Simulation summary

Within r²SCAN, MnCr2C2 in Cmcm is found to have a V_zz at the Cr nucleus of 1.02 ×10²¹ V/m², an EFG asymmetry parameter η at the Cr site of 0.97, a modulus of the chromium nuclear quadrupole coupling e²Qq/h of 3.68 MHz, a highest nuclear quadrupole resonance frequency of chromium of 2.11 MHz, a V_zz at the Mn nucleus of -1.33 ×10²¹ V/m² and an EFG asymmetry parameter η at the Mn site of 0.21.
Within r²SCAN, AlSm2Ge6 in C2/m is found to have a resistivity × MFP, worst axis of 65.0 ×10⁻¹⁶ Ω m².
Within r²SCAN shifted to the HSE06 gap, IrLi7O6 in R3 is found to have a long-wavelength limit of the optical refractive index n_∞ of 2.23, a high-frequency dielectric constant ε_∞ of 4.98, an index of refraction n for 589 nm light of 1.86, a long-wavelength birefringence of 0.145, a birefringence at a wavelength of 589 nm of 0.923 and a threshold energy for direct absorption of 1 per micrometer of 1.65 eV.
Within GW (G0W0 from r²SCAN), WLa6O12 in R-3 is found to have a calculated VBM–CBM gap of 5.1 eV.
Within r²SCAN, Ga4AgIr3Sr2 in P-4m2 is found to have a K_0 of 109 GPa.
CoYB2 in Pnma was studied in r²SCAN shifted to the HSE06 gap, where its calculated optical absorption onset relative to E_g equals 0.69 eV, its threshold energy for direct absorption of 10 per micrometer equals 1.15 eV, its 589 nm absorption coefficient due to k-conserving transitions equals 71 per μm and its η_max of an ideal 0.5 μm thick solar cell (direct transitions only) equals 2.2 %.
Within r²SCAN, Pt12NiCo3 in P4/mmm is found to have a distance between the nearest cobalt and platinum atoms of 2.72 Å, a distance between the nearest nickel and platinum atoms of 2.73 Å and a smallest platinum–platinum separation d_min of 2.73 Å.
Within r²SCAN, Bi4Ti3O12 in Cc is found to have an average Bader charge of Bi of 2.00 e, an average Bader charge of Ti of 2.31 e and an average Bader charge of O of -1.24 e.
SrSnBi in Cm was studied in r²SCAN+rVV10, where its absorption cross section per unit volume of a small sphere in water from 400 to 700 nm equals 12 μm²/μm³ and its absorption cross section per unit volume of a small sphere in water from 700 to 1350 nm equals 3.8 μm²/μm³.
Hf2NbAu in P4/mmm was studied in r²SCAN, where its absorption cross section per unit volume of a small sphere in water from 400 to 700 nm equals 17 μm²/μm³ and its absorption cross section per unit volume of a small sphere in water from 700 to 1350 nm equals 5.5 μm²/μm³.
Sc2HoTl3Se6 in C2/m was studied in HSE (remark: 4f levels left out), where its calculated VBM–CBM gap equals 1.2 eV.
AcSbO2Se in Cmcm was studied in r²SCAN, where its r2SCAN band gap without spin-orbit coupling equals 2.65 eV.